Simulation summary

formula & case & method & remark & result \\
\hline
the aqueous cleavage of the Ti-O bond of TiF3-OTi(OH)3 (a cluster model of TiO2) by OH⁻ & 3 further explicit waters, etchant at 1 mol/L, hydrolysis & ωB97M-V/SMD//B3LYP-D4 & this method missed its lab check; the metal has fewer neighbors than in many solids, so may react far more easily than its film; the metal may hold too few waters; ωB97M-V's barriers on metals are below measured ones; forms with a further bridge, which can be much lower, were left out & overall free-energy barrier ΔG‡ (25 °C, largest climb from the reactants or any earlier minimum) 44.5 kJ/mol; log10 of the reaction rate per bond in 1/s from the Eyring equation at 25 °C with 1 M etchant 5.0 \\
cleavage of the SiF-Si bond beneath the dimer of the H-capped Si9 cage model of Si(100) by HF2⁻ in water & 3 extra explicit H2O, [etchant] = 1 M, associative pathway & ωB97M-V/SMD//B3LYP-D4 & this method missed its lab check; rough, as its top isn't a saddle; B3LYP-D4 and ωB97M-V disagree, so the saddle may be misplaced & overall free-energy barrier ΔG‡ (25 °C, largest climb from the reactants or any earlier minimum) 65.3 kJ/mol; log10 of the reaction rate per bond in 1/s from the Eyring equation at 25 °C with 1 M etchant 1.3; log_10 of the per-bond second-order Eyring rate constant (M⁻¹ s⁻¹) at 25 °C in the dilute limit 1.3 \\
Si-Si bond cleavage in Si(SiH3)F2-SiH3 (a cluster model of silicon) by F⁻ in aqueous solution & 3 extra explicit H2O, [etchant] = 1 M, associative pathway & ωB97M-V/C-PCM//B3LYP-D4 & this method missed its lab check & overall free-energy barrier ΔG‡ (25 °C, largest climb from the reactants or any earlier minimum) 55.6 kJ/mol; log10 of the reaction rate per bond in 1/s from the Eyring equation at 25 °C with 1 M etchant 3.1 \\
aqueous Hf-O scission with H2PO4⁻ as the etching species (Hf(OH)3-OHf(OH)3 cluster for HfO2) & 3 added explicit waters, c(etchant) = 1 mol/L, via initial addition of the new group to the metal & ωB97M-V/C-PCM//B3LYP-D4 & this method missed its lab check; the metal has fewer neighbors than in many solids, so may react far more easily than its film; the metal may hold too few waters; ωB97M-V's barriers on metals are below measured ones; forms with a further bridge, which can be much lower, were left out & overall free-energy barrier ΔG‡ (25 °C, largest climb from the reactants or any earlier minimum) 100.7 kJ/mol; log10 of the reaction rate per bond in 1/s from the Eyring equation at 25 °C with 1 M etchant -4.8 \\
the aqueous cleavage of the Sn-O bond of Sn(OH)3-OSn(OH)3 (a cluster model of SnO2) by HF & no further explicit waters, etchant at 1 mol/L, a path on which the metal first binds the new group & LC-ωPBE-D3(BJ)/SMD//B3LYP-D4 & this method missed its lab check; the metal has fewer neighbors than in many solids, so may react far more easily than its film; the metal may hold too few waters; ωB97M-V's barriers on metals are below measured ones; forms with a further bridge, which can be much lower, were left out & overall free-energy barrier ΔG‡ (25 °C, largest climb from the reactants or any earlier minimum) 64.3 kJ/mol; log10 of the reaction rate per bond in 1/s from the Eyring equation at 25 °C with 1 M etchant 1.5 \\
hydrolytic scission of the Si–O bond of Si(OSiH3)2(CH3)–OSiH3, a molecular model of low-k organosilicate glass, promoted by ethylenediamine (EDA) in water & 3 added explicit waters, c(etchant) = 1 mol/L, associative path instead of the lowest path located & ωB97M-V/SMD//B3LYP-D4 & this method missed its lab check & overall free-energy barrier ΔG‡ (25 °C, largest climb from the reactants or any earlier minimum) 66.2 kJ/mol \\
aqueous Ge(OH)3-H + H2O reaction (Ge-H cleavage) & +3 explicit H2O, pure H2O, direct, no adduct, not the lowest path found & r2SCAN-D4/SMD//B3LYP-D4 & this method missed its lab check; ωB97M-V's barriers for Ge and SiGe are far above those from measured etch rates & overall free-energy barrier ΔG‡ (25 °C, largest climb from the reactants or any earlier minimum) 118.6 kJ/mol \\
the aqueous cleavage of the Si-O bond of SiH-O at a corner of the cage Si4O6, whose other corners bear H (a cluster model of hydrogen silsesquioxane) by OH⁻ & 3 further explicit waters, etchant at 1 mol/L, associative path & r2SCAN-D4/SMD//B3LYP-D4 & this method missed its lab check; rough, as its top isn't a saddle & overall free-energy barrier ΔG‡ (25 °C, largest climb from the reactants or any earlier minimum) 40.2 kJ/mol; log10 of the reaction rate per bond in 1/s from the Eyring equation at 25 °C with 1 M etchant 5.8 \\
scission by HF(aq) with CH3COOH(aq) of the Si–N bond in the Si(OH)3-N(SiH3)2 cluster model of SiN_x & reactants plus 3 explicit H2O, preformed etchant complex conc. 1 M, associative mechanism, alt. to lowest path found & ωB97M-V/C-PCM//B3LYP-D4 & this method missed its lab check; ωB97M-V's Si-N barriers are far below those from measured etch rates & overall free-energy barrier ΔG‡ (25 °C, largest climb from the reactants or any earlier minimum) 66.2 kJ/mol \\
B(OH)2–OB(OH)2 + H3O⁺(aq) (B–O acid hydrolysis, B2O3 cluster model) & 3 added explicit waters, c(etchant) = 1 mol/L, associative path instead of the lowest path located & LC-ωPBE-D3(BJ)/SMD//B3LYP-D4 & this method missed its lab check; probably too high, as the hydronium must stay beside the bond & overall free-energy barrier ΔG‡ (25 °C, largest climb from the reactants or any earlier minimum) 73.7 kJ/mol \\
reaction in which aqueous peracetic acid oxidizes the silicon–hydrogen bond of the Si(GeH3)F2-H cluster model for SiGe & stepwise oxidation mechanism, 3 additional explicit waters, etchant concentration 1 mol/L & ωB97M-V/SMD//B3LYP-D4 & this method missed its lab check & overall free-energy barrier ΔG‡ (25 °C, largest climb from the reactants or any earlier minimum) 75.5 kJ/mol; log10 of the reaction rate per bond in 1/s from the Eyring equation at 25 °C with 1 M etchant -0.4; log_10 of the per-bond second-order Eyring rate constant (M⁻¹ s⁻¹) at 25 °C in the dilute limit -0.4 \\
the aqueous cleavage of the Si-N bond of SiF-NH at a corner of the cage Si4(NH)6, whose other corners bear H (a cluster model of silicon nitride) by OH⁻ & 3 further explicit waters, etchant at 1 mol/L, associative path & r2SCAN-D4/SMD//B3LYP-D4 & this method missed its lab check; ωB97M-V's Si-N barriers are far below those from measured etch rates & overall free-energy barrier ΔG‡ (25 °C, largest climb from the reactants or any earlier minimum) 48.1 kJ/mol; log10 of the reaction rate per bond in 1/s from the Eyring equation at 25 °C with 1 M etchant 4.4 \\